We ran B3LYP-D4/C-PCM with no outer waters on [Cr(NH3)2(H2O)4]3+ in water (geometry: octahedral, multiplicity: 4) and found that its Cr–N(NH3) distance is 2.046 Å, its d_min(Cr–OH2) is 2.006 Å and its longest Cr–O(H2O) bond is 2.032 Å. When aqueous [Cr(NH3)(OH)(H2O)4]²⁺ (octahedral, quartet) is calculated with B3LYP-D4/C-PCM with no outer waters, the Cr–N(NH3) distance is 2.058 Å, the r(Cr-OH) is 1.859 Å, the d_min(Cr–OH2) is 2.025 Å and the longest Cr–O(H2O) bond is 2.084 Å.